Simulation summary

r2SCAN + harmonic transition-state theory gives vacant O site near the boundary between non-crystalline Al2O3 and non-crystalline SiO2 (5.2 Å into the amorphous Al2O3 from interface 1, total charge +1, reaction: H in the O vacancy → the vacancy + H on a nearby anion) (remark: one path at one site in one model; only H's modes are counted, with one too many at the saddle; no tunnelling; not checked against measurements) a ratio of forward rate constants for H and D, kf(H)/kf(D), at 125 °C of 0.5 and a ratio of forward rate constants for H and D, kf(H)/kf(D), at 400 °C of 0.7. r2SCAN + harmonic transition-state theory predicts that vacant O site near the boundary between non-crystalline HfO2 and non-crystalline Al2O3 (0.1 Å into the amorphous Al2O3 from interface 1, total charge 0, reaction: the O vacancy + H2 → 2 H on its cations) (remark: one path at one site in one model; more than one step, with one saddle converged; a lower spin state wasn't relaxed; only H's modes are counted, with one too many at the saddle; no tunnelling; not checked against measurements) has a ratio of forward rate constants for H and D, kf(H)/kf(D), at 125 °C of 1.2, a ratio of forward rate constants for H and D, kf(H)/kf(D), at 400 °C of 1.2, a kr,H/kr,D at 125 °C of 1.0 and a kr,H/kr,D at 400 °C of 0.9. r2SCAN + harmonic transition-state theory predicts that a trivalent silicon defect (neighbors: 2 Ge + 1 Si) near the interface of Si-lattice-matched strained Si0.75Ge0.25(001) with a HfO2-on-SiO2 dielectric (0.6 Å into the Si0.75Ge0.25 from interface 4, the lower (001) face of Si0.75Ge0.25 against SiO2, total charge -1, reaction: Si-H + H in a bond of the channel → bare Si + H2) (remark: one path at one site in one model; the bonds that change differ from those named; only H's modes are counted, with one too many at the saddle; no tunnelling; the same calculation in HSE06 missed its lab check) has a ratio of forward rate constants for H and D, kf(H)/kf(D), at 125 °C of 1.7, a ratio of forward rate constants for H and D, kf(H)/kf(D), at 400 °C of 1.3, a kr,H/kr,D at 125 °C of 1.6 and a kr,H/kr,D at 400 °C of 1.5. r2SCAN + harmonic transition-state theory predicts that a three-coordinated Si dangling-bond site (all three neighbours Si) near the interface of HfO2/SiO2 on a Si(001) substrate (0.6 Å into the Si from interface 4, the lower (001) face of Si against SiO2, total charge 0, reaction: Si-F + H2O → Si-OH + HF) (remark: one path at one site in one model; only H's modes are counted, with one too many at the saddle; no tunnelling; not checked against measurements) has a ratio of forward rate constants for H and D, kf(H)/kf(D), at 125 °C of 1.7, a ratio of forward rate constants for H and D, kf(H)/kf(D), at 400 °C of 1.4, a kr,H/kr,D at 125 °C of 1.3 and a kr,H/kr,D at 400 °C of 1.2.